DFT results

MACE-MPA-0 (machine-learned potential) run on rhombohedral Ti3VTe6 (space group R-3, No. 148), neutral titanium vacancy (Vac_Ti) (6-fold site), relative to the pure elements, supercell of 30 atoms finished: formation energy = 1.90 eV
r2SCAN run on trigonal SrMgPt2Si2 (space group P-3m1, No. 164), neutral silicon vacancy (V_Si), relative to the pure elements, supercell of 54 atoms (remark: doubtful) finished: formation energy = 1.41 eV
rVV10 run on monoclinic Zr2VS4Te2 (space group Cm, No. 8), neutral antisite vanadium on the zirconium sublattice (4-fold site), relative to the pure elements, supercell of 27 atoms finished: formation energy = 2.04 eV
r2SCAN run on tetragonal Sr2Mg2SiGe (space group P4mm, No. 99), neutral nitrogen interstitial (N_i), relative to the pure elements, supercell of 24 atoms finished: formation energy = -0.37 eV